Simulation summary

At the DFT-r2SCAN level, Zn2CuIr in P4/mmm, No. 123 shows a shear modulus of 74.4 GPa, a Young's modulus of 197 GPa, a Poisson ratio of 0.32, a density of 12.3 g/cm³, a hydrostatic bulk modulus of 184 GPa and a universal anisotropy index of 0.99.
According to DFT-r2SCAN, BaSi4O9 in P-6c2 has a mean Bader basin volume (Ba) of 25.0 Å³, a mean Bader basin volume (Si) of 2.7 Å³ and a mean Bader basin volume (O) of 14.9 Å³.
According to DFT-r2SCAN, Y2Co in C2/m has a resistivity times mean free path along worst axis of 40.6 ×10⁻¹⁶ Ω m².
At the r2SCAN+rVV10 level, Ga2Te2Se in Imm2, No. 44 shows an elastic constant (C44) of 22.7 GPa, an elastic constant (C55) of 23.1 GPa and an elastic constant (C66) of 10.0 GPa.
At the DFT-r2SCAN level, HfRuAl in Cmcm shows a mean Bader charge (Hf) of 1.54 e, a mean Bader charge (Ru) of -2.94 e and a mean Bader charge (Al) of 1.40 e.
According to r2SCAN+rVV10, Zn3MnTe4 in P-43m has a bulk modulus of 49 GPa.
According to DFT-r2SCAN, GaAu3Ag in P21/m, No. 11 has an electrons per atom (filled shells, Ag 4d) of 9.8, a band centre from the Fermi level (filled shells, Ag 4d) of -4.81 eV, an electrons per atom (filled shells, Au 5d) of 9.7, a band centre from the Fermi level (filled shells, Au 5d) of -4.60 eV, an electrons per atom (filled shells, Ga 4s) of 1.3 and a band centre from the Fermi level (filled shells, Ga 4s) of -6.69 eV.
At the r2SCAN+rVV10 level, Na3NpGe2Te6 in C2/m shows a resistivity times mean free path along worst axis of 155 ×10⁻¹⁶ Ω m² and a spin polarisation of current of 13 %.